Crystal, Space group, measured, Theory, Remark, Result
Sc5O4, #164, -, DFT (r2SCAN), the magnetic order is undecided, magnetic moment 0.00 μB/atom
MgIn2S4, Imma, -, r2SCAN+rVV10, -, magnetic moment 0.00 μB/atom
TcTe2, #12, -, vdW-DF3-opt2, -, V/N 24.6 Å^3/atom
SnSe, #166, SnSe (orthorhombic distorted rocksalt): band gap = 0.9 eV, HSE06 with spin-orbit coupling, -, computed bandgap energy 0.21 eV